Computed values

formula  system  theory  remark  result
Si(111) with one H on each top Si atom  etch step (*Si)SiH2(OH) + HF(g) → *SiH + SiH2F(OH)(g) (HF breaking the last Si-Si back bond), 1.15 nm² surface cell  rev-vdW-DF2//r2SCAN+rVV10  not checked against measurements  adsorption energy of the unreacted molecule (negative = exothermic) -0.40 eV; E_rxn, isolated reactants to isolated products -1.18 eV; reaction energy from the separated reactants to the adsorbed products, before desorption -1.36 eV; desorption energy of the product molecule 0.18 eV
α-cristobalite SiO₂(101) surface with a single-silanol density of 4.9 nm⁻²  reaction Y-O-H* + HfCl4 → Y-O-HfCl3* + HCl (next cycle's ligand exchange; following O-H* + YCp3 → O-Y(C5H5)2* + CpH and then O-Y(C5H5)2* + H2O → O-Y(C5H5)(OH)* + CpH and then O-Y(C5H5)(OH)* + H2O → O-Y(OH)2* + CpH; the grafted Y is bonded to three O and one OH of the surface), 1.63 nm² surface cell  ωB97M-V//r2SCAN+rVV10  not checked against measurements; a surface group had already gained or lost an atom, unlike in the equation; the starting fragment isn't quite the equation's  precursor-state adsorption energy before reaction (negative = bound) -2.72 eV; energy of reaction between isolated reactants and isolated products -0.70 eV; reaction energy for the lowest-energy site found, between separated reactants and separated products -0.80 eV; reaction energy from separated reactants to adsorbed products, before desorption -1.23 eV; desorption energy E_des (gaseous product) 0.53 eV